{"compound": "Ba2Sr2Se3Te", "space_group": "Pmmm", "method": "MACE-MPA-0 (machine-learned potential)", "transverse speed of sound in a polycrystal [km/s]": 2.246, "elastic Debye temperature [K]": 224.1}
{"compound": "(100) SrBaSi surface", "space_group": "Pnma, #62", "system": "8.4 Å thick film", "method": "HSE06", "electron affinity [eV]": 1.66}
{"compound": "Fe2SrO6", "space_group": "P-31m, #162", "method": "PBEsol", "remark": "not the ground state", "shear modulus (Hill average) [GPa]": 46.41, "Young's modulus (Hill average) [GPa]": 122.5, "elastic constant C11 [GPa]": 213.2, "elastic constant C12 [GPa]": 98.12, "elastic constant C13 [GPa]": 72.63, "elastic constant C33 [GPa]": 138.2}
{"compound": "wolframite-type TaInO4", "system": "Nb atom occupying a Ta lattice site, site fraction 1/4", "method": "r²SCAN", "substitution energy [eV]": 0.72}
{"compound": "(110) AgNiSr3 surface", "space_group": "C2/m, #12", "system": "12.0 Å thick film", "method": "HSE06", "work function [eV]": 2.57}
{"compound": "FeBe12", "space_group": "I4/mmm, #139", "system": "neutral Fe-on-Be antisite defect (12-fold site), periodic cell with 52 atoms", "method": "r²SCAN", "density of states within about 0.4 eV of the Fermi level [states/eV per atom]": 0.220, "spin polarisation near the Fermi level [%]": -31.99, "net spin moment of the cell [μB]": 7.594, "largest spin moment on one atom [μB]": 2.367}
{"compound": "RhCoNiAl3", "space_group": "P4mm", "system": "(110) surface, 6.2 Å film", "method": "PBEsol", "work function [eV]": 4.89}
{"compound": "Al3NiPt2", "space_group": "R3m, #160", "system": "neutral interstitial Al, periodic cell with 24 atoms", "method": "r²SCAN", "density of states within about 0.4 eV of the Fermi level [states/eV per atom]": 0.390}
{"compound": "Mo2Nb2TaSi10", "space_group": "Fmmm, #69", "system": "neutral vacancy on the Nb sublattice, 45-site supercell, all Δμ = 0 relative to the elemental phases", "method": "PET-OMat-S (machine-learned potential)", "defect formation energy [eV]": 4.16}
{"compound": "Sn3Rh4Sb", "space_group": "Pm, #6", "system": "neutral B interstitial defect, 32-site supercell, all Δμ = 0 relative to the elemental phases", "method": "r²SCAN", "defect formation energy [eV]": 0.67}
{"compound": "Ni3PtO6", "space_group": "R3, #146", "system": "Pd atom occupying a Ni lattice site (site 3 of 3), site fraction 1/12", "method": "PBEsol", "net spin moment of the cell [μB]": 0.000, "largest spin moment on one atom [μB]": 1.318}
{"compound": "(001) Mo3Nb2Ta surface", "space_group": "Pmma, #51", "system": "9.6 Å thick film", "method": "r²SCAN", "work function [eV]": 3.78}
{"compound": "SnCdPb2Te4", "space_group": "P2/m, #10", "method": "SG4", "energy of formation [eV per atom]": -0.31}
{"compound": "In6Te3SeS4", "space_group": "P1, #1", "method": "PET-OMat-S (machine-learned potential)", "volume [Å³ per atom]": 26.9}
{"compound": "Cd2AgCu3Si2Te8", "space_group": "C2, #5", "method": "PBEsol", "energy of formation [eV per atom]": -0.13}
{"compound": "SrZn3", "space_group": "C2/m", "system": "(100) surface, 15.2 Å film", "method": "r2SCAN+rVV10", "work function [eV]": 3.03}
{"compound": "LaSc5Al4", "space_group": "P4/mmm", "method": "r²SCAN", "energy of formation [eV per atom]": -0.39}
{"compound": "Cs2Li3Br5", "space_group": "C2/m", "system": "Te substituting for Br (4-fold site), 1 in 15", "method": "LDA", "net spin moment of the cell [μB]": 1, "largest spin moment on one atom [μB]": 0.371}
{"compound": "In3AgZr5", "space_group": "P63/mcm, #193", "method": "LDA", "density of states within about 0.4 eV of the Fermi level [states/eV per atom]": 0.934}
{"compound": "(110) AlAgCoTi surface", "space_group": "P4mm, #99", "system": "8.0 Å thick film", "method": "r²SCAN", "mean distance to the nearest neighbour [Å]": 2.482, "distance between the film's outermost nuclei [Å]": 6.257, "shortest distance between two atoms [Å]": 2.314}
{"compound": "Al8Cu2MoW", "space_group": "P312, #149", "system": "neutral vacancy on the Cu sublattice (next to 9 Al and 3 Mo), periodic cell with 36 atoms", "method": "PBEsol", "density of states within about 0.4 eV of the Fermi level [states/eV per atom]": 0.577}
{"compound": "Sr2MgIr3Sb4", "space_group": "P-4m2", "method": "HSE06", "density of states within about 0.4 eV of the Fermi level [states/eV per atom]": 0.392}
{"compound": "IrTaTi2", "system": "(110) slab, ~9 Å thick", "method": "PBEsol", "computed band gap [eV]": 0.00}
{"compound": "BaC2", "space_group": "C2/c, #15", "system": "Sr atom occupying a Ba lattice site, site fraction 1/8", "method": "PBEsol", "substitution energy [eV]": -0.12}